Simulation summary

* Au6Al2Ge (C2/m): r²SCAN formation energy -0.2 eV per atom
* manganese(III) phosphate (#15): r2SCAN+U formation energy -2.3 eV per atom
* Nb<sub>3</sub>WMo<sub>2</sub> (#74): r²SCAN formation energy -0.1 eV per atom
* YTaRu<sub>2</sub> (#123): r²SCAN formation energy -0.5 eV per atom
* BaAlSi<sub>4</sub>O<sub>3</sub>N<sub>5</sub> (#36): r²SCAN formation energy -2.0 eV per atom
* La<sub>2</sub>IrZnC (#123): r²SCAN formation energy -0.5 eV per atom
* Rb<sub>2</sub>CaCe<sub>2</sub>Se<sub>6</sub> (#12): r2SCAN+rVV10 formation energy -1.9 eV per atom
* Nb3V8Au (P3m1): r²SCAN formation energy 0.0 eV per atom
* CaNiO<sub>3</sub> (#140): r2SCAN+U formation energy -1.7 eV per atom
* SrFePdAs<sub>2</sub> (#119): r²SCAN formation energy -0.7 eV per atom
* Ti<sub>4</sub>Mo<sub>2</sub>C<sub>3</sub>Sb<sub>3</sub> (#15): r²SCAN formation energy -0.5 eV per atom
* RaSe2F10 (C2/c): r2SCAN+rVV10 formation energy -2.4 eV per atom
* In<sub>3</sub>SbSe<sub>2</sub> (#139): r2SCAN+rVV10 formation energy -0.4 eV per atom
* TiNbMnFe (#99): r²SCAN formation energy -0.1 eV per atom
* PrPtGa (#62): r²SCAN formation energy -1.1 eV per atom
* Na<sub>4</sub>Ba<sub>3</sub>As<sub>4</sub> (#71): r2SCAN+rVV10 formation energy -1.0 eV per atom